GGA-PBEsol run on volume diffusion of carbon in tungsten (remark: the same calculation in r2SCAN missed its lab check) finished: Em of interstitial C = 1.56 eV
rev-vdW-DF2 run on volume diffusion of carbon in molybdenum (remark: the same calculation in r2SCAN missed its lab check) finished: Em of interstitial C = 1.26 eV
r²SCAN run on C transport along the coincidence interface of Rh(111) with Ti(0001), coincidence lattice with 16:13 surface cells, θ = 13.9°, ε(Ti) = 1.6%, 1.6% (remark: this method missed its lab check; an idealized interface; the defect probably lies lower away from the interface) finished: diffusion barrier of interstitial C along [-101] = 0.77 eV, diffusion barrier of interstitial C along [1-21] = 0.77 eV
GGA-PBEsol run on interface diffusion of C along the Cu(111)‖3C-SiC(111) coincidence interface (Si-terminated 3C-SiC), surface cell ratio 13:9, misorientation 13.9°, ε1 = -1.4% and ε2 = -1.4% in SiC (remark: the same calculation in r2SCAN missed its lab check; an idealized interface) finished: diffusion barrier of interstitial C along [-101] = 0.77 eV, diffusion barrier of interstitial C along [1-21] = 0.77 eV